Simulation summary

Within r2SCAN, rhombohedral LuRbO2 in #166 is found to have an average Bader volume of Rb of 22.0 Å³, an average Bader volume of Lu of 12.2 Å³ and an average Bader volume of O of 15.3 Å³.
monoclinic osmium(V) fluoride in #14 was studied in r2SCAN+rVV10, where its average Bader volume of Os equals 10.6 Å³ and its average Bader volume of F equals 13.4 Å³.
Cs3Sn2I4Cl3 in Imm2 was studied in r2SCAN+rVV10, where its average Bader volume of Cs equals 41.6 Å³, its average Bader volume of Sn equals 22.5 Å³, its average Bader volume of I equals 55.7 Å³ and its average Bader volume of Cl equals 34.7 Å³.
triclinic C7H20ClO2PSi2 in #2 was studied in r2SCAN+rVV10, where its average Bader volume of H equals 6.8 Å³, its average Bader volume of Si equals 4.5 Å³, its average Bader volume of C equals 14.4 Å³, its average Bader volume of P equals 4.3 Å³, its average Bader volume of O equals 17.1 Å³ and its average Bader volume of Cl equals 31.1 Å³.
Within r2SCAN, CuMnRhSe4 in Imma is found to have an average Bader volume of Cu of 15.2 Å³, an average Bader volume of Mn of 10.6 Å³, an average Bader volume of Rh of 15.3 Å³ and an average Bader volume of Se of 24.4 Å³.
Within r2SCAN+U, triclinic V4CoCuO12 in #1 is found to have an average Bader volume of Cu of 9.1 Å³, an average Bader volume of Co of 9.1 Å³, an average Bader volume of V of 7.4 Å³ and an average Bader volume of O of 15.5 Å³.
Within r2SCAN+rVV10, monoclinic silver dinitrate in #14 is found to have an average Bader volume of Ag of 16.4 Å³, an average Bader volume of N of 5.6 Å³ and an average Bader volume of O of 13.3 Å³.
Within r2SCAN+rVV10, rhombohedral Sb2TeSe2 in #166 is found to have an average Bader volume of Sb of 23.7 Å³, an average Bader volume of Te of 33.3 Å³ and an average Bader volume of Se of 32.1 Å³.
Within r2SCAN, Sr3Pt3Ga in C2/m is found to have an average Bader volume of Sr of 19.7 Å³, an average Bader volume of Pt of 32.8 Å³ and an average Bader volume of Ga of 16.5 Å³.
hexagonal Sn3AuPd5 in #193 was studied in r2SCAN, where its average Bader volume of Pd equals 17.2 Å³, its average Bader volume of Au equals 18.2 Å³ and its average Bader volume of Sn equals 16.8 Å³.
Within r2SCAN+rVV10, monoclinic Rh2TaTe6 in #12 is found to have an average Bader volume of Rh of 17.8 Å³, an average Bader volume of Ta of 16.1 Å³ and an average Bader volume of Te of 29.2 Å³.
Within r2SCAN, orthorhombic In11Mg3 in #71 is found to have an average Bader volume of Mg of 9.9 Å³ and an average Bader volume of In of 30.2 Å³.
LiPdH2F8 in P-1 was studied in r2SCAN+rVV10, where its average Bader volume of Li equals 3.0 Å³, its average Bader volume of Pd equals 9.7 Å³, its average Bader volume of H equals 1.1 Å³ and its average Bader volume of F equals 14.1 Å³.
Within r2SCAN, monoclinic ZnIr2Ni in #8 is found to have an average Bader volume of Ni of 10.6 Å³, an average Bader volume of Ir of 16.0 Å³ and an average Bader volume of Zn of 10.1 Å³.
triclinic C10H6AgNO2 in #2 was studied in r2SCAN+rVV10, where its average Bader volume of Ag equals 19.3 Å³, its average Bader volume of C equals 9.4 Å³, its average Bader volume of O equals 15.1 Å³, its average Bader volume of N equals 12.5 Å³ and its average Bader volume of H equals 6.4 Å³.
Within r2SCAN, orthorhombic WTa14Zr in #65 is found to have an average Bader volume of Zr of 14.5 Å³, an average Bader volume of Ta of 18.1 Å³ and an average Bader volume of W of 21.5 Å³.
tetragonal CaBaF in #129 was studied in r2SCAN+rVV10, where its average Bader volume of Ba equals 53.1 Å³, its average Bader volume of Ca equals 32.7 Å³ and its average Bader volume of F equals 15.5 Å³.
Within r2SCAN, orthorhombic Pd2Hf3N in #65 is found to have an average Bader volume of Hf of 14.3 Å³, an average Bader volume of Pd of 20.7 Å³ and an average Bader volume of N of 11.9 Å³.
Within r2SCAN, Sr2AlGe3 in Pnma is found to have an average Bader volume of Sr of 20.0 Å³, an average Bader volume of Al of 12.0 Å³ and an average Bader volume of Ge of 34.0 Å³.
tetragonal BiPd2Ca5 in #140 was studied in r2SCAN, where its average Bader volume of Ca equals 17.1 Å³, its average Bader volume of Pd equals 41.1 Å³ and its average Bader volume of Bi equals 60.9 Å³.
tetragonal Ir12Rh3Cr in #123 was studied in r2SCAN, where its average Bader volume of Cr equals 8.7 Å³, its average Bader volume of Rh equals 12.7 Å³ and its average Bader volume of Ir equals 14.8 Å³.
cubic IrMg2Li in #225 was studied in r2SCAN, where its average Bader volume of Li equals 3.5 Å³, its average Bader volume of Mg equals 6.4 Å³ and its average Bader volume of Ir equals 46.6 Å³.
Within r2SCAN, monoclinic Ca2TeO5 in #15 is found to have an average Bader volume of Ca of 12.3 Å³, an average Bader volume of Te of 8.6 Å³ and an average Bader volume of O of 14.6 Å³.
monoclinic La4P2SeBr in #10 was studied in r2SCAN+rVV10, where its average Bader volume of La equals 23.6 Å³, its average Bader volume of P equals 31.6 Å³, its average Bader volume of Se equals 34.8 Å³ and its average Bader volume of Br equals 32.4 Å³.